{"compound": "Fe3Pt12Al", "space_group": "No. 123", "method": "PBEsol", "net magnetic moment [μB per atom]": 0.29}
{"compound": "CdInGaGeN4", "space_group": "No. 82", "system": "-1% uniaxial strain parallel to [100]", "method": "r2SCAN", "volume [Å³ per atom]": 13.2}
{"compound": "MnAl2TiO6", "space_group": "R3", "method": "PBEsol", "remark": "not the ground state", "net magnetic moment [μB per atom]": 0.50}
{"compound": "KGaBr6", "space_group": "No. 1", "method": "HSEsol", "calculated band gap [eV]": 3.34}